Simulation summary

Crystal, System, Method, Remark, Result
"slab model of the orthorhombic Pca21 HfO2 (011) surface (free-standing, 8 cation layers)", "polar along c, each face carrying 2 H2O per 37 Å² cell, with 1 H⁺ fewer on the positive face and 1 more on the negative face", r2SCAN on r2SCAN+rVV10 geometries, not checked against measurements; the bare film is only metastable, ΔE_ads per cell for H2O on the clean film (negative for exothermic adsorption) -7.446 eV
(110)-cut slab of B1-GaN (Fm-3m) with 10 cationic layers and vacuum on both sides, "2 by 2 cell, each surface having taken up 5 H2O for every 50 Å²", one-shot HSE06 on r2SCAN+rVV10 orbitals and geometries, the same calculation in r2SCAN+rVV10 missed its lab check; the bare film is only metastable, E_ads per H2O on the clean slab (negative if exothermic) -2.704 eV
vacuum-separated ZrO2 (112) slab containing 8 cation planes and constructed from the tetragonal structure (space group P42/nmc), "orientation given for a 3.6 × 3.6 × 5.2 Å bulk cell, top and bottom each with 3 × (O exchanged for 2 F) per 37 Å²", r2SCAN on r2SCAN+rVV10 geometries, not checked against measurements; the bare film is only metastable; it may have no barrier to the lower form; only metastable, "substitution energy per O replaced with 2 F, relative to the clean slab, with HF as reactant and H2O as by-product (negative if exothermic) -2.262 eV"